Calculated properties

At the DFT-HSE06 level, CdSiAs2 in P-4m2 (remark: doubtful: it includes the strain energy of another functional's geometry) shows a formation energy from the elements of -0.10 eV/atom. In experiments on CdSiAs2 (I-42d), the formation enthalpy is -74.5 kJ/mol.
At the RPA@PBEsol level, FePdRhGe in F-43m (remark: doubtful: it includes the strain energy of another functional's geometry) shows a formation energy from the elements of -0.29 eV/atom.
According to DFT-HSE06, Zr3Co4Ge4 in Immm has a formation energy from the elements of -0.48 eV/atom.
According to DFT-HSE06, Ir2CuZn4 in Cmmm (remark: doubtful: it includes the strain energy of another functional's geometry) has a formation energy from the elements of -0.30 eV/atom.
At the optB88-vdW level, BaLa2Se3 in P-3m1 shows a formation energy from the elements of -2.16 eV/atom.
At the PET-OMat-S (machine-learned potential) level, Zr3InN in Pm-3m shows a formation energy from the elements of -0.91 eV/atom.
At the DFT-HSE06 level, CsScBiH in P3m1 shows a formation energy from the elements of -0.49 eV/atom.
At the DFT (LDA) level, InSc3SeTe5 in R3m shows a formation energy from the elements of -1.03 eV/atom.
According to RPA@r2SCAN, NaInSiO4 in I-4 has a formation energy from the elements of -2.30 eV/atom.
At the mBEEF level, Nb2Ru3Sn2 in R3m shows a formation energy from the elements of -0.43 eV/atom.
According to DFT-PBEsol, Ba4BiTeSBr in I-4m2 has a formation energy from the elements of -1.71 eV/atom.
According to DFT (LDA), Na2HgSnSe4 in I-4 (remark: doubtful: it includes the strain energy of another functional's geometry) has a formation energy from the elements of -0.59 eV/atom.
According to DFT-HSE06, Ba2LaO3F in P4/nmm has a formation energy from the elements of -3.13 eV/atom.
According to WC, Zr4C2TeSe in P-6m2 (remark: doubtful: it includes the strain energy of another functional's geometry) has a formation energy from the elements of -1.20 eV/atom.
According to BLYP, AgAl4Si in I41/amd (remark: doubtful: it includes the strain energy of another functional's geometry) has a formation energy from the elements of 0.00 eV/atom.
At the DFT-HSE06 level, SrRhGa in P4/nmm shows a formation energy from the elements of -0.76 eV/atom.
According to AM05, Ga4As2PSb in I-4 has a formation energy from the elements of -0.29 eV/atom.
At the BEEF-vdW level, Ba2Zn4AlGaPb2 in Amm2 shows a formation energy from the elements of -0.28 eV/atom.
At the r2SCAN+D4 level, RaAlO6I in P312 shows a formation energy from the elements of -1.99 eV/atom.
At the DFT-PBEsol level, Cu2CdSiS2Te2 in Fmm2 shows a formation energy from the elements of -0.29 eV/atom.
According to DFT-PBEsol, SrCO3 in Ama2 has a formation energy from the elements of -2.31 eV/atom. Experiment gives SrCO3 (Pnma) a formation enthalpy of -1220.1 kJ/mol (298 K).
At the WC level, InAlPAs in P3m1 shows a formation energy from the elements of -0.34 eV/atom.
According to PET-OMAD-S (machine-learned potential), Sr2PdPtSn6 in Amm2 has a formation energy from the elements of -0.63 eV/atom.
According to DFT (LDA), KSrRhH6 in F-43m (remark: doubtful: it includes the strain energy of another functional's geometry) has a formation energy from the elements of -0.63 eV/atom.
According to DFT-PBEsol, SnCdS2 in C2 has a formation energy from the elements of -0.46 eV/atom.
At the revTPSS level, Ta2GeC in P63/mmc shows a formation energy from the elements of -0.62 eV/atom.
According to MACE-MPA-0 (machine-learned potential), OsPt5 in Cmmm has a formation energy from the elements of 0.08 eV/atom.
At the DFT-r2SCAN level, CsLiMgTe2 in C2/m shows a formation energy from the elements of -1.25 eV/atom.
According to optB86b-vdW, MgOsO4 in P2/c (remark: doubtful: it includes the strain energy of another functional's geometry) has a formation energy from the elements of -1.72 eV/atom.
At the DFT-r2SCAN level, AuBiTe2 in R-3m shows a formation energy from the elements of -0.08 eV/atom.
According to DFT-r2SCAN, In2ZrF6 in P-3m1 (remark: doubtful: it includes the strain energy of another functional's geometry) has a formation energy from the elements of -3.03 eV/atom.
According to DFT (LDA), Hf3ZrCN3 in Pm-3m (remark: doubtful: it includes the strain energy of another functional's geometry) has a formation energy from the elements of -2.11 eV/atom.